We ran r2SCAN+rVV10 on a vacuum-separated ZrO2 (101) slab containing 8 cation planes and constructed from the non-centrosymmetric orthorhombic structure (space group Pca2_1) (polar axis c, with 3 × (O replaced by NH) on each face per 37 Å² cell, faces named by its polarization as cut) (remark: not checked against measurements; the film left that phase as it relaxed, and what it became depends on the search) and found that its average bond length of NH coordinated to 3 cations on the negatively polarized surface is 2.26 Å, its average QTAIM charge of NH with 3 cation neighbors at the surface with negative polarization charge is -1.21 e, its average bond length of NH2 coordinated to 2 cations on the negatively polarized surface is 2.43 Å, its average QTAIM charge of NH2 with 2 cation neighbors at the surface with negative polarization charge is -0.69 e, its average M–O_3c bond length on the negative polar face is 2.13 Å and its mean Bader charge on O atoms coordinated to 3 cations on the negatively poled surface is -1.33 e.
We ran r2SCAN+rVV10 on a free-standing (011) film of 8 cation layers cut from polar orthorhombic (Pca21) Hf0.5Zr0.5O2 (polar axis c, Hf and Zr in alternate planes, with 1 × (O replaced by NH) on each face per 37 Å² cell, faces named by its polarization as cut) (remark: not checked against measurements; the film left that phase as it relaxed, and what it became depends on the search) and found that its average bond length of NH coordinated to 3 cations on the positively polarized surface is 2.26 Å, its average Bader charge qB of NH bridging 3 cations on the positively polarised face is -1.20 e, its average bond length d_avg of O coordinated to 3 metal atoms at the surface with positive polarization charge is 2.14 Å and its average Bader charge of 3-fold coordinated O on the positive polar surface is -1.32 e.